Computed values

At the DFT (LDA) level, Ni₂Si₃ (space group P6₃/mmc) shows a ΔHf of -0.50 eV/atom. At the DFT-r2SCAN level, GeN₃Cl (space group P2₁/m) (remark: doubtful: it relaxed to a cell whose proportions differ from the given one's by over 8%) shows an average volume per atom of 18.2 Å³/atom. According to SevenNet-0+D3(BJ) (machine-learned potential), germane (space group I-43m) has an average volume per atom of 13.4 Å³/atom. According to LAK, InAl₅As₃Sb₃ (space group P3m1) has an average volume per atom of 28.2 Å³/atom. According to DFT-PBEsol, RbLiMgO₂ (space group C2/m) (remark: doubtful) has a harmonic average of the effective mass of holes over crystal directions of 3.006 m_e. According to SCAN0, MgBePb2As4 (space group I-4) has a calculated minimum direct band gap of 0.977 eV. According to DFT (LDA), CaTlSeI (space group R3m) has a ΔHf of -1.39 eV/atom. At the MACE-MPA-0 (machine-learned potential) level, ordered BaSrTiSe₂.₅S₁.₅ (space group P1) shows a bulk modulus K of 27 GPa. At the vdW-DF3-opt2 level, Sc₂ZrZn (space group P4mm) shows a ΔHf of -0.16 eV/atom. At the r²SCAN0+SOC level, InGa₅AlAs₇ (space group R3m) shows an average volume per atom of 23.2 Å³/atom. At the EAM (force field) level, Zr₄FeNi (space group I422) (remark: doubtful: it relaxed to a cell whose proportions differ from the given one's by over 8%) shows an average volume per atom of 17.9 Å³/atom. According to BEEF-vdW, RuNbCN (space group Amm2) has an average volume per atom of 10.7 Å³/atom. According to DFT-PBEsol, CoAg₅ (space group Cmmm) (remark: not the ground state; doubtful) has a spin polarization P close to the Fermi level of -63.12 %. At the PET-MAD-S 1.6 (machine-learned potential) level, CuZnAs (space group P6₃mc) shows a lowest optical-branch frequency at the BZ center (negative for an imaginary mode) of 30.05 1/cm. According to DFT-r2SCAN, Co₂NiSi₃P₆ (space group C2) (biaxially strained by -1.2% in the (010) plane) has a density of states N(E) averaged over approximately EF ± 0.4 eV of 0.458 states/eV per atom, an E(ε) − E(0) of 2.095 meV atom⁻¹ and an average in-plane stress (σxx + σyy)/2 (tensile > 0) of -1.712 GPa. At the DFT-PBEsol level, Fe₄Pt₅ (space group I4/mmm) shows a lowest optical-branch frequency at the BZ center (negative for an imaginary mode) of 73.83 1/cm.